First-principles data

compound	system	theory	remark	E$_{seg}$ vs. substitutional solute in bulk Cu (E$_{seg}$ < 0: segregation favored) [eV]
grain-boundary Ni in fcc Cu (Σ17 symmetric tilt, (410) plane, [001] axis)	Cu substitutional site, 2.2 Å off the boundary plane, 1 solute/0.79 nm²	r²SCAN	this method missed its lab check	0.05